Calculated properties

Cu₄PtRh (P4/mmm) by TM => electronic density of states near the Fermi level (within about 0.2 eV) 0.773 states/eV per atom
IrMg₂Zn₂ (001) surface (C2/c), thickness t = 9.9 Å by r2SCAN-L => electronic density of states near the Fermi level (within about 0.2 eV) 0.341 states/eV per atom
Ti3N (R-3c) by r2SCAN => electronic density of states near the Fermi level (within about 0.2 eV) 0.723 states/eV per atom
Pd₂Ti, thin (001)-oriented layer, approximately 9 Å thick, with Pt on the outermost Pd sites by HSE06 => electronic density of states near the Fermi level (within about 0.2 eV) 0.919 states/eV per atom
BaInZn (C2/m) by HSE06 => electronic density of states near the Fermi level (within about 0.2 eV) 0.638 states/eV per atom
IrPt (100) surface (P4/nmm), thickness t = 8.2 Å by r2SCAN => electronic density of states near the Fermi level (within about 0.2 eV) 1.446 states/eV per atom
HfNb2VC4 (I4/mmm), (100) surface, 6.6 Å film by r2SCAN+SOC => electronic density of states near the Fermi level (within about 0.2 eV) 0.383 states/eV per atom
Te₃Ti₂ (100) surface (C2/m), thickness t = 12.0 Å by LDA => electronic density of states near the Fermi level (within about 0.2 eV) 0.868 states/eV per atom
MoNb₂ (I4/mmm) by WC => electronic density of states near the Fermi level (within about 0.2 eV) 0.918 states/eV per atom, Fermi-surface average of v_F 5.232 10⁵ m/s
GdIr₂Si₂ (100) surface (I4/mmm), thickness t = 4.0 Å by PBEsol+SOC (remark: not the ground state) => electronic density of states near the Fermi level (within about 0.2 eV) 0.857 states/eV per atom, highest spin magnetic moment among all atomic sites 6.716 μB, magnitude of the largest atomic orbital magnetic moment 0.112 μB
BaCa₃Sr₂ (110) surface (P4/mmm), thickness t = 9.7 Å by r2SCAN+SOC => electronic density of states near the Fermi level (within about 0.2 eV) 1.487 states/eV per atom
Cu₂InMg (110) surface (Fm-3m), thickness t = 11.1 Å by MS-PBEl => electronic density of states near the Fermi level (within about 0.2 eV) 0.291 states/eV per atom
TiTaWAl (P4mm), (110) surface, 6.9 Å film by HSE06 => electronic density of states near the Fermi level (within about 0.2 eV) 0.516 states/eV per atom
MgNi₃ (P6₃/mmc) by r2SCAN => electronic density of states near the Fermi level (within about 0.2 eV) 0.685 states/eV per atom, near-E_F spin polarization -61.02 %, highest spin magnetic moment among all atomic sites 0.550 μB
Al₅HfRh₆ (010) surface (Cmmm), thickness t = 18.9 Å by r2SCAN => electronic density of states near the Fermi level (within about 0.2 eV) 0.424 states/eV per atom
MoPd₃ (100) surface (I4/mmm), thickness t = 7.7 Å by LDA => electronic density of states near the Fermi level (within about 0.2 eV) 1.042 states/eV per atom
AgBa₂Cu (R3m) by PBEsol => electronic density of states near the Fermi level (within about 0.2 eV) 0.677 states/eV per atom, Fermi-surface average of v_F 3.670 10⁵ m/s, Voigt–Reuss–Hill shear modulus 8.22 GPa, VRH Young's modulus 21.43 GPa, c11 41.92 GPa, c12 17.08 GPa
orthorhombic tungsten diphosphide (100) surface, thickness t = 4.7 Å by r2SCAN+SOC (remark: doubtful) => electronic density of states near the Fermi level (within about 0.2 eV) 0.588 states/eV per atom
FePt₂Ta (100) surface (I4/mmm), thickness t = 3.8 Å by PBEsol => electronic density of states near the Fermi level (within about 0.2 eV) 0.982 states/eV per atom, highest spin magnetic moment among all atomic sites 2.525 μB
Ba₂BiCu₂S₅ (010) surface (C2/m), thickness t = 6.0 Å by r2SCAN => electronic density of states near the Fermi level (within about 0.2 eV) 0.509 states/eV per atom
AgAlCoTi (110) surface (P4mm), thickness t = 8.0 Å by HSE06 => electronic density of states near the Fermi level (within about 0.2 eV) 0.333 states/eV per atom
Fe₃Si₄ (C2/m) by r2SCAN => electronic density of states near the Fermi level (within about 0.2 eV) 0.485 states/eV per atom, near-E_F spin polarization -14.52 %, highest spin magnetic moment among all atomic sites 1.860 μB
Zr4Zn2S (C2/m), (100) surface, 13.3 Å film by PBEsol => electronic density of states near the Fermi level (within about 0.2 eV) 1.126 states/eV per atom
K2N2Cl, (010) film, about 8 Å thick (on the ordered crystal's own axes) by r2SCAN => electronic density of states near the Fermi level (within about 0.2 eV) 0.619 states/eV per atom
In₂Pd₄Ti₃ (P-3m1) by HSE06 => electronic density of states near the Fermi level (within about 0.2 eV) 0.513 states/eV per atom, near-E_F spin polarization 14.65 %, highest spin magnetic moment among all atomic sites 1.127 μB
CaGeIr₂Ti (100) surface (I-4m2), thickness t = 4.0 Å by r2SCAN => electronic density of states near the Fermi level (within about 0.2 eV) 0.850 states/eV per atom
Co₄IrRu₂ (11-20) surface (R3m), thickness t = 3.9 Å by vdW-DF-C09 => electronic density of states near the Fermi level (within about 0.2 eV) 1.765 states/eV per atom, near-E_F spin polarization -29.42 %, highest spin magnetic moment among all atomic sites 1.754 μB
Au₂Bi₂Ge (P-1) by vdW-DF3-opt1 => electronic density of states near the Fermi level (within about 0.2 eV) 0.415 states/eV per atom
Ru2AuAl3 (P4/mmm), (110) surface, 6.5 Å film by HSE06 (remark: doubtful) => electronic density of states near the Fermi level (within about 0.2 eV) 0.352 states/eV per atom
CaMgAgGa (F-43m), (110) surface, 9.8 Å film by vdW-DF3-opt2 (remark: doubtful) => electronic density of states near the Fermi level (within about 0.2 eV) 0.410 states/eV per atom
Ag₄PdZn₅ (101) surface (P4/mmm), thickness t = 12.1 Å by PBEsol => electronic density of states near the Fermi level (within about 0.2 eV) 0.315 states/eV per atom
Al₄Co₂PtRu, thin (11-20)-oriented layer, approximately 8 Å thick, {110} in cubic notation, with silicon replacing the outermost aluminum by r2SCAN => electronic density of states near the Fermi level (within about 0.2 eV) 0.358 states/eV per atom, near-E_F spin polarization 8.58 %, highest spin magnetic moment among all atomic sites 1.412 μB